Compound & Case & Functional & Remark & Result \\
\hline
clean Cu(111) & reaction Ta(NMe2)5 → C10H29N5Ta* + H* (by C-H scission; Ta(NMe2)5 = pentakis(dimethylamido)tantalum), 0.88 nm² cell, gas at 10 Pa & transition-state theory on optB88-vdW//r²SCAN+rVV10 & r2SCAN+rVV10 missed its lab check on sticking probabilities; crowded by its periodic images & Arrhenius parameter E$_a$ for the rate constant from the adsorbed state at 250 °C 0.67 eV; log10 k$_{fwd}$ (k$_{fwd}$ in s⁻¹, adsorbed reactant) at 250 °C 6.3; log k$_b$ (base 10, backward reaction, s⁻¹) at 250 °C 11.8; log10 of the reactive uptake coefficient at 250 °C -0.1 \\
Sr–Os pair (neutral atoms, isolated) & lowest electronic state found, relative to the separate atoms & scalar-relativistic r²SCAN & not checked against measurements; lacks spin-orbit coupling, which matters here & interatomic potential at 1.1 Å 139.6 eV; interatomic potential at 1.2 Å 86.60 eV; interatomic potential at 1.3 Å 53.52 eV; interatomic potential at 1.4 Å 32.58 eV; interatomic potential at 1.5 Å 19.33 eV; interatomic potential at 1.6 Å 11.06 eV \\
SiH$_3$OCH(CH$_3$)$_2$(ads) → CH$_3$CH(CH$_3$)O(ads) + SiH$_3$(ads) on C49-TiSi$_2$(021) (Si termination, a < c < b) & - & harmonic transition-state theory on rev-vdW-DF2 & this method missed its lab check on barriers; DFT didn't follow the whole path & log₁₀ of the forward rate constant k$_f$ (s⁻¹) at 200 °C 4.9; log₁₀ of the forward rate constant k$_f$ (s⁻¹) at 300 °C 6.2; log₁₀ of the forward rate constant k$_f$ (s⁻¹) at 400 °C 7.1; log10 of the reverse rate constant in s⁻¹ at 300 °C, per site at unit coverages -5.2; log10 of the probability of reaction per surface impingement from the gas at 300 °C -6.3 \\
an extra Be atom in amorphous Ta2N & relaxed from the largest voids, mean over sites & r2SCAN & this method missed its lab check; a learned potential made the glass; the glass settled further at some sites; single hops understate the barrier to diffusion & single-hop diffusion barrier, easiest hop 1.10 eV; solution energy at the transition state of the lowest-barrier hop (bulk Be reference) 0.88 eV \\
Mg–S pair (neutral atoms, isolated) & lowest electronic state found, relative to the separate atoms & scalar-relativistic LDA & not checked against measurements & interatomic potential at 0.125 Å 9813.4 eV; interatomic potential at 0.15 Å 7217.1 eV; interatomic potential at 0.2 Å 4224.8 eV; interatomic potential at 0.25 Å 2652.6 eV; interatomic potential at 0.3 Å 1770.4 eV; interatomic potential at 0.35 Å 1249.1 eV \\
surface step Ru(CH$_2$CHCH$_2$)* + O* → Ru(CH$_2$CCH$_2$)* + OH* on the (0001) face of ruthenium & - & harmonic transition-state theory on r²SCAN+rVV10//rev-vdW-DF2 & the same calculation in rev-vdW-DF2 missed its lab check on barriers & log10(k$_f$/s⁻¹) at 200 °C, per site at unit coverages -6.5; log10(k$_f$/s⁻¹) at 300 °C, per site at unit coverages -3.3; log10(k$_f$/s⁻¹) at 400 °C, per site at unit coverages -0.9; log10 of the reverse rate constant in s⁻¹ at 300 °C, per site at unit coverages 1.8 \\
bare α-Al$_2$O$_3$ (0001) substrate & C atom (bonded to H and 2 C, and to Al of the surface; one of 2 alike) of intact adsorbed MgCp2, coverage 0.73 per nm² & r²SCAN ΔSCF on r²SCAN+rVV10 geometries & its lab check passed, but had no case like this; partly dissociated, with a bond stretched by over 18% & C 1s binding energy (referenced to the vacuum level of the adsorbate-free surface, calibrated to one measured line) 289.01 eV \\
SiO$_2$(101) (α-cristobalite) with a trimethylsilyl (TMS) coverage of 2.4 nm⁻², bound through O, and an OH coverage of 2.4 nm⁻² & etch step (*O)Si(CH3)3 + COF2(g) → (*O)SiF(CH3)2 + CH3(COF)(g) (COF2 replacing CH3), 1.63 nm² cell & ωB97M-V//r²SCAN+rVV10 with a CCSD(T) cluster correction & not checked against measurements; a better way to the gas may need less & desorption energy of the gaseous reaction product 0.63 eV \\
AlN(0001), with three F for every four top Al atoms & surface Al atom (bonded to F and 3 N; 1.8 Å below the surface's top heavy atom; one of 6 alike) & r²SCAN on r²SCAN+rVV10 geometries & the slab has an unscreened polarization field & ground-state q$_{Bader}$(Al) 2.44 e; final-state partial charge on Al from Bader analysis, including the charge of the core hole 2.74 e \\
gaseous GaMe3(OMe2) & name: (dimethyl ether)trimethylgallium & ωB97M-V//ωB97X-D3(BJ) & the ion is at best metastable & Ga 4p AO contribution to the excess-electron MO (fragmented anion) 58 %; Ga 4s AO contribution to the excess-electron MO (fragmented anion) 14 %; H 1s AO contribution to the excess-electron MO (fragmented anion) 9 %; C 2p AO contribution to the excess-electron MO (fragmented anion) 6 %; proportion of the fragmented anion's extra-electron orbital not accounted for by shells occupied in the isolated atoms 9 %; square root of the mean-square radius of the fragmented anion's excess-electron orbital 2.4 Å \\
amorphous Ga$_2$O$_3$ & Ga atom (bonded to 5 O at 1.86 to 1.97 Å), defect-free, quenched sample 3 & LAK on r²SCAN geometries & such values missed their lab check; a learned potential made the glass & C_Q(⁷¹Ga) 15.4 MHz \\
Ge-doped layered hexagonal Zn$_{0.67}$Mg$_{0.33}$O with charge-compensating cation vacancies (Ge on 2.08%, vacancies on 2.08% of cation sites), layers held flat & stress-free, one quasi-random Zn30Mg16GeO48 cell & r²SCAN+rVV10 & - & Q$_{Bader}$(Zn), mean 1.30 e; Q$_{Bader}$(Mg), mean 1.74 e; Q$_{Bader}$(Ge), mean 2.46 e; Q$_{Bader}$(O), mean -1.45 e \\
an SnS-type monolayer of SnSe & at -1% biaxial strain, uniform polarization reversal at fixed lattice & r²SCAN+rVV10 & not checked against measurements & barrier to polarisation reversal 51.62 meV per 4-atom cell \\
the aqueous cleavage of the Sn-O bond of Sn(OH)3-OGa(OH)2(H2O) (a cluster model of an oxide of In, Ga, Zn or Sn, such as IGZO or ITO) by water & 3 further explicit waters, in pure water, hydrolysis & LC-ωPBE-D3(BJ)/SMD//B3LYP-D4 & this method missed its lab check; the change with temperature is unreliable; the metal has fewer neighbors than in many solids, so may react far more easily than its film; the metal may hold too few waters; ωB97M-V's barriers on metals are below measured ones; forms with a further bridge, which can be much lower, were left out & log10 of the pseudo-first-order Eyring rate constant per bond in s⁻¹ at 80 °C in pure water 6.4; log10 of the pseudo-first-order Eyring rate constant per bond in s⁻¹ at 160 °C in pure water 7.5 \\
hydroxylated monoclinic ZrO2(-111), with 4.5 bridging OH per nm² & reaction MoCl5 → MoCl4* + Cl* at a full inhibitor layer of acetylacetone (enol) (bound by Hacac + OH* → C5H7O2* + H2O; 3.0 per nm²), less one molecule per cell,, 1.33 nm² cell, gas at 10 Pa & transition-state theory on r²SCAN+rVV10 & not checked against measurements; an unconfirmed saddle; the reference layer relaxed to a lower form; with estimated vibrations & log k$_b$ (base 10, backward reaction, s⁻¹) at 400 °C 10.0; log10(r$_{fwd}$ / s⁻¹) per site at 400 °C, reverse reaction neglected 4.1 \\
otherwise H-covered 4H-SiC(0001) with bilayer steps & reaction H2(g) + Cl* → H* + HCl(g) (exchange with a surface group; the two bonds swap partners) at a surface C atom at a step's edge, a neighbouring C bears H, 2.62 nm² cell & HSE06-D3(BJ)//r²SCAN+rVV10 & not checked against measurements; other bonds change too & activation energy from the adsorbed state 2.76 eV; apparent activation energy (TS relative to the separated reactants) 2.68 eV; backward barrier from the adsorbed products 4.11 eV \\
Cd–Lu pair (neutral atoms, isolated) & lowest electronic state found, classical scattering by the repulsive part of the potential, by centre-of-mass energy & scalar-relativistic PBE0 & not checked against measurements & σ$_m$ at 100 eV 5.24 Å²; σ$_m$ at 300 eV 3.36 Å²; σ$_m$ at 1000 eV 1.96 Å²; σ$_m$ at 3000 eV 1.11 Å² \\
CH$_2$OH adsorbed on CO-precovered Rh(111) with 6.0 CO per nm² & 1.01 nm² cell & optB88-vdW//rev-vdW-DF2 & the same calculation in rev-vdW-DF2 missed its lab check on clean surfaces & reaction energy to form it from the gases CH$_4$, H$_2$O and H$_2$ 0.57 eV; ΔE$_{ads}$ relative to the clean surface (positive = weaker adsorption) -0.31 eV \\
incorporated water (one molecule, as H2O or two hydroxyls) in amorphous In-Ga-Zn-O with [In]:[Ga]:[Zn] = 10:1:1 & at a site beside a void where it rests at charge 0 as two hydroxyls, with O bonded to In at 2.26 Å, In at 2.32 Å, In at 2.33 Å, and O bonded to In at 2.15 Å, In at 2.18 Å & r2SCAN & a learned potential made the glass; not checked against measurements, and a related check on crystals missed; one site in one model & energy of the hydroxyl pair with respect to the undissociated molecule -0.98 eV \\
the gas-phase dissociation GaF3(SMe2)⁺ (in loosely held pieces) → GaF3 + Me2S⁺ & - & ωB97M-V//ωB97X-D3(BJ) & not checked against measurements & dissociation energy D_0 0.33 eV \\
interstitial O$_2$ in low-density a-InGaZnO$_4$ (5.53 g/cm³) & at a site beside a void where it rests at charge 0 as a triplet O2 molecule, with O bonded to no metal, and O bonded to no metal & DD-PBE0 & a learned potential made the glass; not checked against measurements, and a related check on crystals missed; one site in one model & charge-state transition level (0/-1) under the CBM 1.00 eV \\
regular In-O bond near the interface of a-Al$_2$O$_3$ deposited on bixbyite In$_2$O$_3$(001) & 0.3 Å into the amorphous Al2O3 from interface 1, total charge 0, reaction: In-O + H2 → In-H + H-O & r²SCAN+rVV10 & one path at one site in one model; the bonds that change differ from those named; not checked against measurements & forward activation energy 0.23 eV \\
iPrOH adsorbed on amorphous HfO2 with 6.7 OH per nm² & coverage 0.84 per nm², intact & HSE06-D3//r²SCAN+rVV10 & not checked against measurements; one small patch, and a learned potential made the glass & adsorption energy E$_{ads}$ (negative = exothermic) -1.26 eV \\
single Pt atom on freestanding pristine graphene & where it lands & r²SCAN+rVV10 & - & net atomic charge of Pt from Bader analysis 0.02 e; local magnetic moment on the Pt atom from Hirshfeld partitioning 0.00 μ_B; M$_{tot}$ 0 μ_B; shortest Pt-C distance 2.07 Å \\